According to PBEsol ΔSCF on r²SCAN+rVV10 geometries, a surface Ru atom (bonded to 9 Ru, and to N of the adsorbate; 1.2 Å below the adsorbate-free surface's top heavy atom) beside intact adsorbed NH2 on O(2×2)/Ru(0001) surface with hcp-site O at 1/4 ML coverage (at a coverage of 0.99/nm²) has a Ru 3d5/2 BE (vs. E_F, one-point calibration to experiment) of 279.78 eV and a ruthenium 3d5/2 core-electron binding energy shift (ΔCEBE) from the same level in the substrate of -0.21 eV.
At the RPBE ΔSCF on r²SCAN+rVV10 geometries level, a surface Ru atom (bonded to 6 Al and 4 Ru, and to F of the adsorbate; level with the adsorbate-free surface's top heavy atom) beside reacted HF (split into F (on Al and Ru) and H (on Ru)) on clean (110)-oriented RuAl surface (at a coverage of 1.00/nm²) (remark: its lab check passed, but had no case like this; its calibration, in a metal, may not carry over; other products may be lower) shows a Ru 3d5/2 BE (vs. E_F, one-point calibration to experiment) of 278.54 eV.